Calculated properties

With DFT-r2SCAN, we obtain for Ag1 Pt3 Sr12 (R-3) a computed band gap of 0.0 eV.